Crystal & Case & Method & Remark & Most negative stable charge state [e] \\
\hline
monoclinic HfO$_{2}$ & S on the O site adjacent to Al on the Hf site & DFT-HSE06 & a level of Al_Hf–S_O may be missing; shallow levels aren't counted & -1 \\